First-principles data

Task: estimate the B3LYP result for ordered Al0.25Ga0.75P0.5As0.5 [R3m].
Answer: calculated energy gap 2.29 eV

Task: estimate the optB86b-vdW result for RuAgCu2 [P2/m] (at the lattice parameters of NiAgCu2).
Answer: calculated energy gap 0.00 eV

Task: estimate the PBEsol result for Na2MnSiSe4 [P-4] (remark: doubtful: it relaxed to a cell whose proportions differ from the given one's by over 8%).
Answer: calculated energy gap 1.05 eV

Q: What does MS2 give for In2B2N3As [Imm2]?
A: The calculated energy gap is 0.00 eV.

Task: estimate the r²SCAN result for ScNb4Fe5 [P4/mmm].
Answer: calculated energy gap 0.00 eV

Q: What does DD-RSH-CAM give for LiBiO2 [P4/nmm]?
A: The calculated energy gap is 1.93 eV.

Task: estimate the HISS result for GaAl4N2As3 [I-4m2].
Answer: calculated energy gap 0.32 eV

Q: What does HSE06 give for Mg2YAsO6 [R3]?
A: The calculated energy gap is 5.75 eV.

Q: What does r²SCAN+rVV10 give for TiCr2S6 [C2/m] (ε_[010] = -1.5%, uniaxial)?
A: The calculated energy gap is 0.00 eV.

Q: What does HSE06 give for Mg3STe2 [P3m1]?
A: The calculated energy gap is 2.48 eV.

Task: estimate the LDA result for Bi4SSe5 [C2/m] (remark: doubtful: the gap is so narrow that the bands may be crossed or inverted).
Answer: calculated energy gap 0.10 eV

Q: What does HSE06 give for LaFeSi [P4/nmm] (under biaxial strain of -3% in the (100) plane)?
A: The calculated energy gap is 0.00 eV.